[vdW-DF] CaVAsO6 [No. 8] (remark: doubtful): hole effective mass (harmonic mean over directions) = 6.789 mₑ
[GGA-PBEsol] thortveitite-type Ca2As2O7 [C2/m] (remark: doubtful): hole effective mass (harmonic mean over directions) = 1.970 mₑ
[SCAN] rhombohedral barium titanium oxide, -0.8% (10-10) biaxial strain (remark: doubtful): hole effective mass (harmonic mean over directions) = 1.281 mₑ
[r2SCAN meta-GGA] In2Ga3AlAs6 [No. 1], (001) plane strained biaxially by +2.4%, remaining dimensions unchanged: hole effective mass (harmonic mean over directions) = 0.092 mₑ, strain energy Es = 13.52 meV per atom, average in-plane stress (tensile positive) = 3.586 GPa
[GGA-PBE] boron monophosphide (BP) [No. 166]: hole effective mass (harmonic mean over directions) = 0.264 mₑ
[GGA-PBEsol] Pb3As2O8 [No. 5] (remark: doubtful): hole effective mass (harmonic mean over directions) = 2.057 mₑ
[RPBE] GeZn2O3 [Cm] (remark: doubtful): hole effective mass (harmonic mean over directions) = 2.453 mₑ
[GGA-PBE] ordered ZrS0.5Se1.5 [No. 5] (remark: doubtful): hole effective mass (harmonic mean over directions) = 2.151 mₑ
[r2SCAN meta-GGA] lead zirconate titanate 50/50 (Pb2ZrTiO6) [No. 44], [001], [010] shear strain component = +0.75%: hole effective mass (harmonic mean over directions) = 0.569 mₑ, strain energy Es = -0.306 meV per atom, shear stress τ = -0.065 GPa
[GGA-PBEsol] ordered MgCl1.5Br0.5 [No. 187] (remark: doubtful): hole effective mass (harmonic mean over directions) = 2.948 mₑ
[GGA-PBEsol] RbBe2BO3F2 [R32], -2% uniaxial strain along [0001]: hole effective mass (harmonic mean over directions) = 2.590 mₑ, strain energy Es = 0.565 meV per atom, applied uniaxial stress (σ > 0 for tension) = -0.631 GPa
[GGA-PBEsol] YGaInN3 [No. 156], in the unit cell of YScInN3: hole effective mass (harmonic mean over directions) = 0.652 mₑ
[GGA-PBE] Sc2AlN3 [P-3m1], +2.4% uniaxial strain along [0001]: hole effective mass (harmonic mean over directions) = 0.480 mₑ, strain energy Es = 8.015 meV per atom, applied uniaxial stress (σ > 0 for tension) = 10.41 GPa
[r2SCAN meta-GGA] ordered Hf0.25Zr0.75O2 [No. 111] (remark: doubtful): hole effective mass (harmonic mean over directions) = 1.582 mₑ
[GGA-PBE] HfSn3O8 [No. 47], at a pressure of 3 GPa (remark: doubtful): hole effective mass (harmonic mean over directions) = 1.779 mₑ
[GGA-PBEsol] rosiaite-type lead metaantimonate, +2.4% (10-10) biaxial strain: hole effective mass (harmonic mean over directions) = 0.684 mₑ, strain energy Es = 8.053 meV per atom, average in-plane stress (tensile positive) = 3.584 GPa
[WC] cubic spinel zinc aluminum sulfide: hole effective mass (harmonic mean over directions) = 0.602 mₑ
[r2SCAN meta-GGA] Sc5In2N7 [I4/mmm], -1% biaxial strain in the (110) plane (remark: doubtful): hole effective mass (harmonic mean over directions) = 0.401 mₑ
[r2SCAN meta-GGA] Pb3ZrSn2O9 [No. 25], +0.5% (001) biaxial strain (remark: doubtful): hole effective mass (harmonic mean over directions) = 0.804 mₑ
[GGA-PBEsol] Sr2CaMoO6 [No. 225], at a pressure of 4.5 GPa (remark: doubtful): hole effective mass (harmonic mean over directions) = 1.538 mₑ
[WC] GaAlB2N4 [No. 8]: hole effective mass (harmonic mean over directions) = 0.673 mₑ
[GGA-PBE] Li2HfWO6 [No. 146], [0001], [1-100] shear strain component = +3% (remark: doubtful): hole effective mass (harmonic mean over directions) = 2.411 mₑ
[DFT-LDA] GaAl5P3As3 [No. 156], +1% (0001) biaxial strain: hole effective mass (harmonic mean over directions) = 0.273 mₑ, strain energy Es = 2.343 meV per atom, average in-plane stress (tensile positive) = 1.756 GPa
[DFT-LDA] ScGe2SbTe5 [No. 156]: hole effective mass (harmonic mean over directions) = 0.193 mₑ